Computed values

Br/Ge(100) at a coverage of 3.1 nm⁻² (substrate initially bare with p(2×2) buckled dimers), recoil ejection of Br from the surface, PKA: outermost Br with 1 Br–Ge bond to the surface, E_PKA = 3.893 eV, direction: outward normal, cell: 1.28 nm², temperature: 0 K, one trajectory | r²SCAN molecular dynamics | kinetic energy of Br along the surface normal at t = 17.31 fs: 3.18 eV | kinetic energy of Br along the surface normal at t = 38.36 fs: 2.14 eV | kinetic energy of Br along the surface normal at t = 64.44 fs: 1.30 eV | kinetic energy of Br along the surface normal at t = 97.89 fs: 0.75 eV | kinetic energy of Br along the surface normal at t = 133.89 fs: 0.53 eV